formula, symmetry, theory, remark, result
YAlGe2, "I4/mmm, No. 139", r²SCAN, -, stiffness matrix element C11 142 GPa; stiffness matrix element C12 48.7 GPa; stiffness matrix element C13 40.5 GPa; stiffness matrix element C33 83.4 GPa; stiffness matrix element C44 51.6 GPa; stiffness matrix element C66 50.6 GPa
CrB-type YSi, -, r²SCAN, "metallic, and in good metals electrons carry most of the heat", electronic contribution to the thermal conductivity at 300 K (Wiedemann–Franz law) 31 W/(m·K); K/G 1.33; longitudinal wave velocity 6.46 km/s; v_t 3.96 km/s; v_m 4.37 km/s; Debye temperature (Θ_D) 466 K; lower limit of lattice thermal conductivity 1.0 W/(m·K)
Zr4AuGaN2, P-6m2, r²SCAN, -, N(E_F) with SOC 0.42 per eV per atom
Ti2PdZn, "I4/mmm, No. 139", r²SCAN, -, real part of the relative permittivity at 633 nm -1.9; absorptive part ε_2 of the complex permittivity for 633 nm light 14
LaMgPd, "P-62m, No. 189", r²SCAN, -, electric field gradient V_zz at La 1.97 ×10²¹ V/m²; asymmetry parameter η of the La EFG tensor 0.60; absolute value of the nuclear quadrupole coupling constant of lanthanum 9.81 MHz; highest ν_NQR(La) 2.02 MHz; electric field gradient V_zz at Mg 0.53 ×10²¹ V/m²; asymmetry parameter η of the Mg EFG tensor 0.27
SrScSb, "I4/mmm, No. 139", r²SCAN+rVV10, -, d ln M/d ln V 0.22; bulk modulus B 48.4 GPa
Sc2Pt, "Pnma, No. 62", r²SCAN, -, "plasma energy ħω_p 2.15 eV; square root of the mean-square Fermi velocity 1.91 ×10⁵ m/s; product of electrical resistivity ρ and carrier mean free path λ 21.7 ×10⁻¹⁶ Ω m²; ħω_p,min 1.62 eV; ω_p,max 2.50 eV; resistivity × MFP along the best axis 16.5 ×10⁻¹⁶ Ω m²"
Ti6ON5, "C2/m, No. 12", r²SCAN, -, real part of the relative permittivity at 633 nm -13; absorptive part ε_2 of the complex permittivity for 633 nm light 6.7